## AsPS3 (space group Ima2)
r²SCAN+rVV10 shifted to the HSE06 gap results
calculated excess of the optical onset over the energy gap: 0.06 eV
energy at which direct absorption first reaches 10 per micrometre: 3.14 eV
direct absorption coefficient at 589 nm: 0.00 per μm
ideal solar cell efficiency for a 0.5 μm thick absorber with direct absorption only: 12.6 %